Task: estimate the DD-RSH-CAM result for W_i in cristobalite-like germanium diselenide [#122].
Answer: distance from the W atom to its nearest neighbour, Se (charge +3) 2.56 Å, distance from the W atom to its nearest neighbour, Se (charge +2) 2.56 Å, distance from the W atom to its nearest neighbour, Se (charge +1) 2.48 Å, distance from the W atom to its nearest neighbour, Se (charge 0) 2.48 Å, distance from the W atom to its nearest neighbour, Se (charge -1) 2.29 Å and distance from the W atom to its nearest neighbour, Se (charge -3) 2.46 Å